Simulation summary

| crystal | space group | system | functional | remark | result |
|---|---|---|---|---|---|
| ordered Hg0.5Zn0.5Te | #115 | Te_Zn center | r²SCAN+rVV10 with HSE06 band edges | further charges may be stable | transition level above valence band (+2/+1) 0.01 eV; transition level below conduction band (+2/+1) 0.96 eV; transition level above valence band (+1/0) 0.25 eV; transition level below conduction band (+1/0) 0.72 eV |
| NiSb2F12 | #2 | (11-1) face, 2 F termination above 4 F | r²SCAN+U+rVV10 | - | surface energy 0.36 J/m2 |
| C9H4N2O4Pb | #14 | - | r²SCAN+rVV10 | - | exfoliation energy 43.1 meV/Å²; exfoliation energy 34 meV/atom; exfoliation energy without relaxing the layer 52.5 meV/Å² |
| Sn2CdCaSe4 | #10 | In_Sn center, 1f (0, 0.5, 0.5), growth limit minimizing the defect's ΔHf | r²SCAN+rVV10 with HSE06 band edges | further charges may be stable | formation energy with Fermi level in mid gap 0.03 eV |